With SevenNet-l3i5+D3(BJ) (machine-learned potential), we obtain for BaSrZrHfO$_{6}$ (Pmmm) a mean atomic volume of 14.6 Å^3/atom.

Calculations on Rb$_{2}$SrPbBr$_{6}$ (P2$_{1}$/c) (-1.2% uniaxial strain along [100]) with PBE yield a m$_{e}$* of 0.39 m₀.